Calculated properties

glassy Lu–Zr–Hf–O (18.2 at.% Lu, 11.3 at.% Zr, 6.9 at.% Hf and 63.6 at.% O) was studied in r2SCAN (remark: a learned potential made the glass), where its εs equals 18.6.

Within r2SCAN, amorphous Hf80Ti20 oxide (remark: a learned potential made the glass) is found to have an εs of 21.8.

amorphous Al54Y46 oxynitride with 12% N was studied in r2SCAN (remark: a learned potential made the glass), where its εs equals 14.7.

glassy Si–Al–B–O–N (22.3 at.% Si, 16.2 at.% Al, 2 at.% B, 34.5 at.% O and 25 at.% N) was studied in r2SCAN (remark: a learned potential made the glass), where its εs equals 7.36.

Within r2SCAN, glassy Sn–Ge–Zn–O (17.9 at.% Sn, 10.7 at.% Ge, 7.1 at.% Zn and 64.3 at.% O) (remark: a learned potential made the glass) is found to have an εs of 12.8.

Within r2SCAN, glassy GeAsSe (atomic ratio Ge:As:Se = 25:44:31) (remark: a learned potential made the glass) is found to have an εs of 13.7.

Within r2SCAN, glassy Ga–Zn–In–Sn–O (19.8 at.% Ga, 9.5 at.% Zn, 9.1 at.% In, 2.9 at.% Sn and 58.7 at.% O) (remark: a learned potential made the glass) is found to have an εs of 13.4.

glassy Si–B–Al–O–N (27 at.% Si, 9.5 at.% B, 3.2 at.% Al, 35 at.% O and 25.3 at.% N) was studied in r2SCAN (remark: a learned potential made the glass), where its εs equals 5.40.